{"formula": "Eu2W3O12", "sg": "C2/c", "xc": "DFT (r2SCAN)", "m_h* at 16° from [10−1] [m₀]": 8.8, "m_h* at 8° from [101] [m₀]": 13, "m*_h,b [m₀]": 24}
{"formula": "BTe", "sg": "No. 166", "xc": "r2SCAN+rVV10", "valence-band hole effective mass within the ab plane [m₀]": 1.2, "m_h* along c [m₀]": 0.26}
{"formula": "Rb3Ba2UTe6", "sg": "No. 12", "xc": "r2SCAN+rVV10", "hole effective mass along [100] [m₀]": 1.3, "m*_h,b [m₀]": 1.9, "hole effective mass m_h* normal to the (001) plane [m₀]": 11}
{"formula": "Ca2SnTe3", "sg": "No. 71", "xc": "r2SCAN+rVV10", "m*_h,b [m₀]": 0.11, "m_h* along c [m₀]": 1.6, "hole effective mass along [100] [m₀]": 3.6}
{"formula": "Ba3Sb2Se7", "sg": "No. 15", "xc": "r2SCAN+rVV10", "m*_h,b [m₀]": 3.5, "hole effective mass at 10° from the normal to the ab plane [m₀]": 3.5, "m_h* (10° from a) [m₀]": 8.5}
{"formula": "lead(II) oxide", "sg": "No. 186", "xc": "r2SCAN+rVV10", "valence-band hole effective mass within the ab plane [m₀]": 2.4, "m_h* along c [m₀]": 0.66}
{"formula": "RbDyMo2O8", "sg": "No. 164", "xc": "DFT (r2SCAN)", "valence-band hole effective mass within the ab plane [m₀]": 3.6, "m_h* along c [m₀]": 4.8}
{"formula": "Rb3NaCr2O8", "sg": "No. 164", "xc": "DFT (r2SCAN)", "valence-band hole effective mass within the ab plane [m₀]": 8.9, "m_h* along c [m₀]": 6.3}